Computed values

When polar orthorhombic ZrO2 (space group 29) with a cation-site Ti fraction of 6.25% ((111)-oriented film at +1% biaxial strain, single Zr30Ti2O64 special quasirandom structure) is calculated with r2SCAN+rVV10 (remark: not checked against measurements), the mean static dielectric constant at fixed strain is 28.5, the out-of-plane static relative permittivity of the film, strain-clamped is 27.8, the ε∞ (mean) is 5.14, the static relative permittivity εr along the long axis a at constant strain is 23.0, the clamped static relative permittivity along b is 30.6 and the εcc(0) at fixed strain, c being the polar axis is 31.9.

We ran r2SCAN + SOC + Boltzmann transport with a constant relaxation time on tetragonal HfSb2 [P4/nmm, No. 129] (r2SCAN-relaxed structure) (remark: the same calculation in r2SCAN missed its lab check on Hall coefficients for a constant mean free path; may not be converged; so anisotropic that a polycrystal's value can lie far from the mean) and found that its low-field ordinary Hall constant at 295 K for a field applied along the a direction (positive if hole-like) is -7.55 ×10⁻¹⁰ m³/C, its low-field ordinary Hall coefficient RH at 295 K for B ∥ c is -0.312 ×10⁻¹⁰ m³/C and its orientation-averaged normal Hall coefficient at 295 K (low field, negative for n-type conduction) is -5.14 ×10⁻¹⁰ m³/C.

We ran PBEsol on r2SCAN geometries on F on O's site (2.0 Å into the orthorhombic Hf0.5Zr0.5O2 from the electrode's outer plane that the polarization points towards; nearest its centre are F at 0.0 Å, Hf at 2.1 Å and Hf at 2.2 Å) in a stack of TiN(111)/o-Hf0.5Zr0.5O2/TiN(111) heterostructure with extra O at an areal density of 5.6 nm⁻² (remark: atoms' shifts narrowly missed their lab check; one small model of the interface; the oxide has a head-to-head domain wall) and found that its defect-induced Zr 3d core-level binding-energy shift without final-state effects, for an individual atom 3.4 Å from the defect centre is 0.01 eV, its defect-induced Ti 2p core-level binding-energy shift without final-state effects, for an individual atom 3.5 Å from the defect centre is -0.33 eV and its defect-induced Hf 4f core-level binding-energy shift without final-state effects, for an individual atom 3.6 Å from the defect centre is -0.16 eV.

We ran r2SCAN on Si dangling bond back-bonded to one Ge, one O and one Si near the interface of HfO2/SiO2 on Si0.5Ge0.5(001) pseudomorphically strained to Si (depth 0.6 Å in Si0.5Ge0.5 from interface 1, upper Si0.5Ge0.5(001)/SiO2 interface) (remark: one site in one model; one charge is only metastable; the same calculation in HSE06 failed its lab check on Si and SiC) and found that its trap energy ET − EV for the +1/0 transition, with respect to the Si0.5Ge0.5 valence band is -0.26 eV and its trap energy ET − EV for the 0/-1 transition, with respect to the Si0.5Ge0.5 valence band is 0.60 eV.

We ran HSE06 on rhombohedral Ag3BO3 [R32, No. 155] (r2SCAN-relaxed structure) (remark: its Fermi surface is small, so slight doping could change this greatly; the lattice has imaginary phonons at 295 K in one or more functionals) and found that its ballistic conductance per unit area across the (0001) plane is 0.00524 ×10¹⁵ S/m², its ballistic conductance per unit area across the (10-10) plane is 0.00645 ×10¹⁵ S/m², its ballistic conductance per unit area across the (11-20) plane is 0.00648 ×10¹⁵ S/m² and its ballistic conductance per unit area across the (10-11) plane is 0.00547 ×10¹⁵ S/m².

We ran HISS + transition-state theory with a kT/h prefactor on near-interface V_O, SiO2 on the polar faces of GaN (1.2 Å into the amorphous SiO2 from interface 1, the Ga face, (0001), of GaN against SiO2, total charge +1, reaction: H in the O vacancy → the vacancy + H on a nearby anion) (remark: one path at one site in one model; the products have a lower arrangement; not checked against measurements) and found that its log10(k_reverse [s⁻¹]) at 125 °C, incl. ZPE is -4.7 and its log10(k_reverse [s⁻¹]) at 400 °C, incl. ZPE is 2.7.

When Cl_i in tetragonal Ta2Si [I4/mcm, No. 140] is calculated with r2SCAN + defect scattering theory (remark: not checked against measurements; spin-orbit coupling would change it), the direction-averaged residual resistivity per atomic percent in the dilute limit is 50.7 μΩ cm per at.%, the a-axis residual resistivity per atomic percent in the dilute limit is 55.0 μΩ cm per at.% and the c-axis residual resistivity per atomic percent in the dilute limit is 41.9 μΩ cm per at.%.

When gaseous Cu(acac)(NH3)⁻ (doublet, in loosely held pieces, anion of: (acetylacetonato)(ammine)copper) is calculated with ωB97X-D3(BJ) (remark: the ion is at best metastable), the shortest d(Cu–O) is 2.116 Å and the Cu–N interatomic distance is 3.367 Å.

We ran rev-vdW-DF2//r2SCAN+rVV10 on the etch step *GaCl + HCl(g) → *GaCl-Cl + H (on 1 N) (HCl splitting its H-Cl bond; once the site has reacted with 1 HCl) on clean GaN(10-10) (0.99 nm² slab model) (remark: not checked against measurements; other bonds change too) and found that its E_rxn (product minus isolated reactants) is -2.38 eV.

When the aqueous half-reaction [CeCl2(H2O)6]²⁺ + H2O + e⁻ ⇌ [CeCl2(H2O)7]⁺ is calculated with PBE0-D3(BJ)/SMD//B3LYP-D4 with no outer waters and a literature proton hydration energy (remark: the same calculation in ωB97M-V/SMD missed its lab check; the method's mean absolute error on like measurements is 0.38 V), the standard electrode potential vs SHE is 2.02 V.

We ran HSE06 on r2SCAN geometries on a Zn atom (bonded to 5 O; 3.88 Å from the defect) at an O vacancy (charge +2; the missing O was bonded to 2 In, 1 Ga and 1 Zn; nearest metals Ga at 2.2 Å, In at 2.3 Å, In at 2.6 Å, Zn at 3.7 Å and Zn at 3.7 Å) in reduced-density amorphous InGaZnO4 (ρ = 5.53 g cm⁻³) (remark: such values missed their lab check; a learned potential made the glass; includes a lasting rearrangement of the glass) and found that its C_Q (e²qQ/h) of ⁶⁷Zn is -22.1 MHz.

When the etch step (*Ge)3GeH + H2O(g) → (*Ge)3Ge(OH) + H2(g) (H2O replacing H) on H-terminated Ge(111) (one H per surface Ge atom) (1.25 nm² slab model) is calculated with r2SCAN+rVV10, the bond length d_Ge–O in the product for the bond formed in the reaction is 1.81 Å.

We ran r2SCAN+rVV10 on the band of the bend of OH bonded to two Zr (the higher in wavenumber of 2 such; 2 modes per cell) at the reacting site after the step O-H* + HfCl4 → O-HfCl3* + HCl on hydroxylated monoclinic ZrO2(-111), with 4.5 bridging OH per nm² (1.3 nm² cell) (remark: such values missed their lab check in r2SCAN+rVV10; the product may have lower forms) and found that its position of the band's lowest-lying mode in the harmonic approximation is 804 cm⁻¹ and its harmonic wavenumber of the highest mode in the band is 830 cm⁻¹.

We ran transition-state theory on optB88-vdW//r2SCAN+rVV10 on the reaction O-H* + Ru(EtCp)(NC4H4) → O-Ru(EtCp)* + pyrrole (Ru(EtCp)(NC4H4) = (ethylcyclopentadienyl)(pyrrolyl)ruthenium) on amorphous HfO2 with 6.7 OH per nm² (1.19 nm² cell, gas at 10 Pa) (remark: r2SCAN+rVV10 missed its lab check on sticking probabilities; one patch of a glass that a learned potential made) and found that its log10 of the site-normalized net reaction rate in s⁻¹ at 150 °C, with competing channels neglected is -8.3, its log10 of the site-normalized net reaction rate in s⁻¹ at 250 °C, with competing channels neglected is -3.5, its log10 of the site-normalized net reaction rate in s⁻¹ at 350 °C, with competing channels neglected is -0.5 and its log10 of the site-normalized net reaction rate in s⁻¹ at 450 °C, with competing channels neglected is -0.1.

We ran r2SCAN+rVV10//rev-vdW-DF2 on MoO(N(CH3)2) adsorbed on the Mo(321) surface (remark: the same calculation in rev-vdW-DF2 missed its lab check) and found that its formation energy relative to Mo(s), CH4(g), NH3(g), H2O(g) and H2(g) is -0.94 eV.

When an isolated pair of neutral In and Tl atoms (lowest electronic state found, spin-unrestricted) is calculated with scalar-relativistic r2SCAN, the N↑ − N↓ at 0.9 Å separation is 0.00, the N↑ − N↓ at 1 Å separation is 0.00, the N↑ − N↓ at 1.1 Å separation is 0.00, the N↑ − N↓ at 1.2 Å separation is 2, the N↑ − N↓ at 1.3 Å separation is 2 and the N↑ − N↓ at 1.4 Å separation is 2.

We ran r2SCAN+rVV10 on the reaction CH3* + H* → CH4(g) (recombinative desorption) at an atom of a step's edge and a top atom bonded to it (Si-CH3 and C-H) on otherwise H-terminated 4H-SiC(000-1) with bilayer steps (lateral cell area of 2.62 nm²) and found that its qB(reacting Si, TS) is 2.88 e and its qB(reacting H, TS) is 0.22 e.

When Al surface vacancy on Al8Mo3(001) (C2/m, Al-terminated) (ideal bulk cut, most stable termination, unit cell with β = 101°) is calculated with RPBE (remark: the same calculation in r2SCAN missed its lab check on pure metals' adatoms; uses lower magnetic states in which it wasn't relaxed), the Em∥, migration barrier in the [0-10] direction is 0.99 eV, the activation energy Q for [0-10] diffusion, formation plus migration, at exact stoichiometry and 300 °C is 1.32 eV, the migration barrier perpendicular to [0-10] is 0.99 eV and the diffusion activation energy Q = E_f + Em across [0-10], stoichiometric crystal at 300 °C is 1.32 eV.

We ran DD-RSH-CAM on Sn_Al in rhombohedral AlF3 (remark: a charge may not be stable; this method missed its lab check on levels) and found that its E_ZPL (hole capture, initial charge 0) is 10.36 eV, its Franck–Condon shift for hole capture at charge 0 is 2.53 eV, its avg. phonon energy (h⁺ capture at q = 0) is 77 meV, its lower limit of the Huang-Rhys parameter for hole capture at q = 0 is 32.7, its classical barrier ΔEb for non-radiative hole capture in the 0 charge state is 6.05 eV and its PL peak position for radiative hole capture by the 0 charge state is 7.83 eV.

When the gas-phase reaction Si(OMe)4 + NH3 → Si(NH2)(OMe)3 + MeOH is calculated with transition-state theory on PBE0-D3(BJ) (remark: not checked against measurements; the barrier from the reactants' complex may be much higher), the log10(k_obs/s⁻¹) under pseudo-first-order conditions, 100 Pa co-reactant, 200 °C is -10.2, the log10(k_obs/s⁻¹) under pseudo-first-order conditions, 100 Pa co-reactant, 300 °C is -8.0 and the log10(k_obs/s⁻¹) under pseudo-first-order conditions, 100 Pa co-reactant, 400 °C is -6.4.

We ran r2SCAN on HSE06 geometries on the (Al_Si–Al_Si) defect complex in diamond cubic Si [Fd-3m, No. 227] (charge -1, spin 1/2, about D3d symmetry, nucleus: Si with 4 Si at 2.35 to 2.36 Å, 7.59 Å from the atom with the most spin, mean of 6 alike) and found that its N↑ − N↓ in the atom's Voronoi cell is 0.006 electrons.

When polar orthorhombic HfO2 (space group 29) with a cation-site Ce fraction of 6.25% (uniform cation-plane-crossing switching path through Pbcm (oxygen crosses), (001) film, ε_biax = -2%, one quasirandom Hf30Ce2O64 cell) is calculated with r2SCAN+rVV10, the volume per cation site (TS) is 32.47 Å³ and the computed bandgap energy (at the transition state) is 2.32 eV.

We ran transition-state theory on CCSD(T)//PBE0-D3(BJ) with Lindemann falloff on the gas-phase reaction AlCpI2 → AlCp + I2 (remark: the same calculation in ωB97M-V missed its lab check on main-group rates; the saddle lies below the separated products; a bond opens before this saddle, over an unknown barrier) and found that its log10 of the upper-bound rate coefficient in s⁻¹ (300 °C, 100 Pa N2 buffer gas) is -13.0.

When a dangling bond on oxygen bridging two hafnium atoms, with hydrogen introduced, near the interface of an amorphous HfO2 film on a single layer of WSe2 (1.4 Å from interface 2 on the amorphous HfO2 side) is calculated with HSE06+D3(BJ) (remark: one site in one model; a lower structure may be missing; not checked against measurements), the passivation reaction energy (negative if exothermic) exchanging atoms with H2 molecules (Fermi level at mid-gap of monolayer WSe2) is -1.10 eV.

We ran HSE06 on near-interfacial H_i defect in an a-ZrO2/a-SiO2 stack (within amorphous SiO2, 1.3 Å off interface 1, attached to 1 O in charge state q = +1, to 1 Si in charge state q = -1, electron chemical potential at the VBM of a-ZrO2, H2 molecules as reference) (remark: one site in one model; the H stays a proton, with its electrons on the stack's own atoms; not checked against measurements) and found that its ΔEf, charge state 0 is 1.86 eV.

When an N atom (in C6H18HfN3; bonded to 2 C and Hf; one of 2 alike) of the adsorbed product of the step Hf(NMe2)4 → Hf(NMe2)3* + NMe2* on pristine Al(111) (surface coverage 0.91 nm⁻²) is calculated with r2SCAN ΔSCF on r2SCAN+rVV10 geometries (remark: not checked against measurements; the product may have lower forms), the initial-state N 1s CLS (ref.: N bonded to 2 C and Hf in gas-phase TDMAHf, work function Φ of the adsorbate-free surface added) is 1.22 eV.

When the aqueous cleavage of the Si-N bond of SiF-NH at a corner of the cage Si4(NH)6, whose other corners bear H (a cluster model of silicon nitride) by water (3 further explicit waters, in pure water, associative path) is calculated with LC-ωPBE-D3(BJ)/SMD//B3LYP-D4 (remark: this method missed its lab check), the Gibbs free energy of the reactant complex relative to the separated reactants at 25 °C is 6.8 kJ mol⁻¹, the free energy of activation from the separated reactants to the first transition state at 25 °C (Si–O bond formation with 3 hydrogen transfers) is 68.9 kJ mol⁻¹, the Gibbs free energy at 25 °C of adduct intermediate Int1 referenced to the infinitely separated reactants is -38.8 kJ mol⁻¹, the G_rel of intermediate 2 (adduct, 25 °C, reference: reactants at infinite separation) is -37.9 kJ mol⁻¹, the free energy of the second transition state (Si–N bond breaking) relative to the isolated reactants at 25 °C is -26.9 kJ mol⁻¹ and the relative Gibbs energy of the post-reaction complex (25 °C, separated reactants as zero) is -99.0 kJ mol⁻¹.

We ran r2SCAN+rVV10 with HSE06 band edges + a polaron self-interaction correction on Mg_Ge in cristobalite-like GeSe2 [I-42d, No. 122] (optimal growth conditions for doping, Mg at -3.02 eV and Ge at -0.9 eV on a chemical-potential scale where the pure elements are 0) (remark: not checked against measurements) and found that its formation energy at the VBM for charge state -1 is 2.82 eV.

We ran ωB97M-V//ωB97X-D3(BJ) on gaseous SiI4 (name: silicon tetraiodide) and found that its IP_vert is 9.49 eV.

When HF2⁻ attack on a Si(GeH3)2(OH)-GeH3 cluster representing SiGe with Si–Ge bond rupture in aqueous medium (microsolvated by 3 extra waters, 1 mol/L etchant, associative route) is calculated with r2SCAN-D4/SMD//B3LYP-D4 (remark: this method missed its lab check), the relative Gibbs energy of the post-reaction complex (25 °C, separated reactants as zero) is -62.3 kJ mol⁻¹.

We ran PBEsol ΔSCF on r2SCAN+rVV10 geometries on a surface C atom (bonded to 3 H, and to B of the adsorbate; 1.1 Å below the adsorbate-free surface's top heavy atom) beside reacted BCl3 (split into CH3BCl2 (with CH3 from the slab, with no bond to the surface) and Cl (on Si)) on TMS-functionalized α-cristobalite SiO2(101) with 2.4 O-TMS and 2.4 OH per nm² (surface coverage 0.61 nm⁻²) (remark: its lab check passed, but had no case like this; one of several forms of this termination; other products may be lower) and found that its C 1s core ionization energy (relative to the vacuum level of the surface with no adsorbate, calibrated using one experimental peak) is 288.83 eV.

When an interstitial H2O (molecular or as 2 OH) in a-In-Ga-Zn-O with In:Ga:Zn = 2:1:2 (Fermi level at the conduction band minimum, against water vapour) is calculated with DD-PBE0 (remark: a learned potential made the glass; not checked against measurements, and a related check on crystals missed; without dispersion), the standard deviation over sites beside voids of the formation energy (charge 0, as two hydroxyls) is 0.36 eV and the standard deviation over sites beside voids of the formation energy (charge 0, as a whole molecule) is 0.25 eV.